First-principles data

rhombohedral HgInAlO4 in R3m, No. 160; MACE-MPA-0 (machine-learned potential); energy of formation -1.8 eV/atom
hexagonal MoGe in P6/mmm, No. 191; r2SCAN meta-GGA (remark: doubtful: it includes the strain energy of another functional's geometry); energy of formation 0.1 eV/atom
ScCo2Si2 in I4/mmm; PET-OMat-S (machine-learned potential); energy of formation -0.8 eV/atom
In2TeSe in P3m1, sheet, 1 layer; r2SCAN+D3(BJ); energy of formation -0.5 eV/atom
tetragonal TlGaTe2 in I4/mcm, No. 140; PW91 (remark: doubtful: it includes the strain energy of another functional's geometry); energy of formation -0.4 eV/atom
orthorhombic Al3PN2 in Cmc2_1, No. 36; DFT-LDA (remark: doubtful: it includes the strain energy of another functional's geometry); energy of formation -1.2 eV/atom
tetragonal BaSrHf2O6 in P4/mmm, No. 123; DFT (PBEsol); energy of formation -3.4 eV/atom
tetragonal TiVMnCo in P4mm, No. 99; PET-OMat-S (machine-learned potential); energy of formation -0.3 eV/atom
ThCr2Si2-type LaPd2As2; r2SCAN meta-GGA (remark: doubtful: it includes the strain energy of another functional's geometry); energy of formation -1.0 eV/atom
ZrHfN2 in P4/mmm; PET-OMat-S (machine-learned potential); energy of formation -1.8 eV/atom
monoclinic In3GaSc2N6 in Cm, No. 8; rSCAN (remark: doubtful: it includes the strain energy of another functional's geometry); energy of formation -0.7 eV/atom
orthorhombic PtGe2 in Pnnm, No. 58; DFT (PBE) (remark: doubtful: it includes the strain energy of another functional's geometry); energy of formation -0.3 eV/atom
orthorhombic La3NbO7 in Cmcm, No. 63; DFT (PBE) (remark: doubtful: it includes the strain energy of another functional's geometry); energy of formation -3.3 eV/atom
tetragonal YB4 in P4/mbm, No. 127; PBE+D2 (remark: doubtful: it includes the strain energy of another functional's geometry); energy of formation -0.6 eV/atom; vs measured: formation enthalpy = -261.7 kJ/mol (UB4 type, 298 K, reaction calorimetry with Pt)
cubic Sn3SiC4 in P-43m, No. 215; DFT (PBEsol); energy of formation 0.6 eV/atom
Li2HCl in R-3m; DFT (PBE) (remark: doubtful: it includes the strain energy of another functional's geometry); energy of formation -1.1 eV/atom